DFT results

Within DFT (r2SCAN), SrBi2S6 (strontium bismuth sulfide) (P-31m, no. 162) (+2% uniaxial strain along [1-100]) (remark: without LO-TO splitting) is found to have a maximum zone-center phonon frequency (no LO-TO splitting) of 301 1/cm. Within DFT (r2SCAN), Ba1 Ca1 Ge4 O10 (P1, no. 1) is found to have an ε(0) of 12.2. Within r²SCAN0, Br1 Cl5 K2 Mn1 (I4mm, no. 107) is found to have a calculated E_gap of 2.23 eV. Within DFT (r2SCAN), t-LaVO4 is found to have a maximum phonon frequency at Γ (simulation cell) of 890.5 1/cm. Mg2Cd3S5 (magnesium cadmium sulfide) (I-4m2, no. 119) (on the lattice of Mg2Cd3Se5) was studied in hybrid DFT (HSE06), where its calculated direct band gap equals 2.461 eV. Au1 B1 O2 (Cc, no. 9) was studied in DFT (r2SCAN), where its mass per unit volume equals 6.920 g/cm3, its mean nearest-neighbour distance equals 1.537 Å, its c-axis lattice parameter equals 4.429 Å, its ∠(a, c) of the conventional cell equals 93.39 ° and its average distance from the Au site to its 2 nearest neighbors equals 2.059 Å. A15 V3Si (+0.8% uniaxial strain along [111]) was studied in PBEsol+DMFT, where its maximum long-time d-shell magnetic moment in the paramagnetic phase equals 0.288 μB, its maximum equal-time d-shell moment equals 1.874 μB and its quasiparticle mass enhancement equals 1.299. S1 Sn7 Te6 (R-3m, no. 166) was studied in MACE-MPA-0 (machine-learned potential) (remark: without LO-TO splitting), where its maximum zone-center phonon frequency (no LO-TO splitting) equals 178 1/cm. Within r²SCAN-L, Ba1 In1 Si3 (Fmm2, no. 42) is found to have a density of electronic states g(E) within roughly 0.4 eV on either side of the Fermi level of 0.337 states/eV per atom. Within DFT (r2SCAN), NbNiCuAl intermetallic (P63mc, no. 186) (on the lattice of ZrNiCuAl) is found to have an intrinsic resistivity at 300 K of 140.3 micro-ohm cm. Within DFT-PBEsol, LuScCu2O4 (lutetium scandium copper oxide) (P-3m1, no. 164) is found to have a calculated direct band gap of 2.477 eV. Within DFT (r2SCAN), Sc2AlN3 (scandium aluminum nitride) (Immm, no. 71) is found to have a compression modulus of 224 GPa. Within optB86b-vdW+U, Fe2 Gd1 Mn2 Si4 Y1 (C222, no. 21) is found to have a density of electronic states g(E) within roughly 0.4 eV on either side of the Fermi level of 0.668 states/eV per atom, a DOS spin polarization near EF of -28.49 % and a maximum local spin moment of 6.886 μB. Within DFT-PBEsol, Be2 Se4 Te1 Zn3 (Imm2, no. 44) is found to have an ε(0) of 9.7. Within r²SCAN-L, Ge3 O2 Se4 (P1, no. 1) is found to have a conduction-band effective mass of 0.40 m_0. Y2ScInN4 (Cmmm) was studied in SevenNet-l3i5 (machine-learned potential), where its formation energy per atom equals -1.24 eV/atom. La2Cu3Ge (Pmm2) was studied in DFT-PBEsol, where its V/N equals 20.8 A^3/atom. Ca2NiAuIn4 intermetallic (Amm2, no. 38) was studied in DFT-PBEsol, where its V/N equals 22.0 A^3/atom. MnRuCoAl intermetallic (F-43m, no. 216) was studied in hybrid DFT (HSE06) (remark: doubtful), where its compression modulus equals 131 GPa. Within BLYP, MoZn5 intermetallic (Cmmm, no. 65) is found to have a density of electronic states g(E) within roughly 0.2 eV on either side of the Fermi level of 0.358 states/eV per atom. RbK2Cu3Cl6 (rubidium potassium copper chloride) (C2/m, no. 12) was studied in DFT (LDA) (remark: doubtful: it includes the strain energy of another functional's geometry), where its formation energy per atom equals -1.23 eV/atom. NbRuCo2 (P4/mmm) was studied in SCAN+rVV10, where its density of electronic states g(E) within roughly 0.2 eV on either side of the Fermi level equals 0.857 states/eV per atom and its mean Fermi velocity ⟨vF⟩ equals 3.621 10⁵ m/s. Within DFT-PBEsol, Ga1 K1 S4 Si1 (I-4, no. 82) is found to have a compression modulus of 25 GPa. Zr2ZnC (zirconium zinc carbide) (P63/mmc, no. 194) was studied in DFT (r2SCAN), where its density of electronic states g(E) within roughly 0.2 eV on either side of the Fermi level equals 0.680 states/eV per atom. SrCd2F6 (strontium cadmium fluoride) (P-31m, no. 162) was studied in DFT-PBEsol, where its min. optical phonon freq. at Γ (imag. as negative) equals 56.51 1/cm, its average ε∞ equals 2.348, its long-wavelength refractive index n∞ averaged over polarisation directions equals 1.532 and its linear birefringence (e-ray index minus o-ray index) equals -0.056. Au2AgZn intermetallic (P4/mmm, no. 123) (at 12 GPa) was studied in HISS, where its min. optical phonon freq. at Γ (imag. as negative) equals 82.85 1/cm. Within DFT-PBEsol, Cd3 S1 Te2 (P3m1, no. 156) (remark: doubtful: the gap is so narrow that the bands may be crossed or inverted) is found to have a calculated direct band gap of 0.115 eV. HgZn3S4 (P-4m2) was studied in DFT-PBEsol, where its min. optical phonon freq. at Γ (imag. as negative) equals 29.13 1/cm, its orientation-averaged phonon thermal conductivity at 300 K equals 3.570 W/mK, its lattice thermal conductivity perpendicular to the c axis at 300 K equals 4.538 W/mK, its lattice thermal conductivity in the c direction at 300 K equals 1.634 W/mK and its κl,avg (300 K, no isotope scattering) equals 3.711 W/mK. W3Fe intermetallic (R-3m, no. 166) was studied in DFT (LDA), where its density of electronic states g(E) within roughly 0.4 eV on either side of the Fermi level equals 0.789 states/eV per atom and its maximum local spin moment equals 1.748 μB. Mg2LiAlSe4 (magnesium lithium aluminum selenide) (Cm, no. 8) was studied in DFT-PBEsol (remark: doubtful), where its hole conductivity effective mass (directional harmonic mean) equals 0.787 m_0. Within optB88-vdW, TiNb2Pt (Ama2) is found to have a formation energy per atom of -0.54 eV/atom. Within rVV10, Br1 Cl3 Sb4 Se4 (P3m1, no. 156) is found to have a compression modulus of 28 GPa.